Calculated properties

ordered Cd0.5Hg0.5Te(001) surface (Pnma), 12.0 Å thick film by DFT-HSE06 -> calculated electronic band gap 1.5 eV
calcium tin cadmium oxide CaSnCd2O4 (Pmm2) by PBEsol0 -> calculated electronic band gap 2.4 eV
Ba3Sr3SnPb2Ge3 (C2) by DFT-r2SCAN -> calculated electronic band gap 0.0 eV
Sr3Co2O4Cl2, (101) film, about 8 Å thick, with Fe for the outermost Co by DFT-HSE06 (remark: doubtful) -> calculated electronic band gap 1.8 eV
barium calcium silicide BaCaSi (Pnma), (100) surface plane, 8.4 Å thick film by DFT-r2SCAN -> calculated electronic band gap 0.0 eV
vanadium molybdenum silicide VMoSi (P-62m), (10-10) surface plane, 5.7 Å thick film by DFT-HSE06 -> calculated electronic band gap 0.0 eV
Ni5GeAs2 (Immm) by r2SCAN+rVV10 -> calculated electronic band gap 0.0 eV
NiAg2Cu4 intermetallic (R3m), (11-20) surface plane, 6.6 Å thick film by DFT-r2SCAN -> calculated electronic band gap 0.0 eV
Co2Pt intermetallic (C2/m) by DFT-HSE06 -> calculated electronic band gap 0.0 eV
K2CuAgHf2S6 (Amm2) by DFT-HSE06 -> calculated electronic band gap 1.8 eV
PtGeSe (Pca21) by rMS-RPBEl -> calculated electronic band gap 0.5 eV
CoNiCu2 (P3m1), (11-20) surface, 3.7 Å film by PBEsol+DMFT -> calculated electronic band gap 0.0 eV